DFT results

| formula | symmetry | case | functional | result |
|---|---|---|---|---|
| Cl₅La₅O₁₂SrW₂ | P1̄, triclinic | (010)-oriented surface | r2SCAN | adsorption energy of whole H2 in r2SCAN -0.10 eV |
| NiTiF8 | Pmmn | - | r2SCAN+rVV10 | formation energy -2.63 eV/atom |
| ordered Ga₀.₂₅Al₀.₇₅N | Cm, monoclinic | - | r2SCAN | shear modulus 127 GPa; Young's modulus 317 GPa |
| zinc hexafluorozirconate | R3̄, rhombohedral | - | r2SCAN | volume 14.7 Å³/atom |